Crystal, Space group, Functional, Formation energy from the elements [eV atom⁻¹]
Er4PdGa12, "Im-3m, cubic", DFT (r2SCAN), -0.64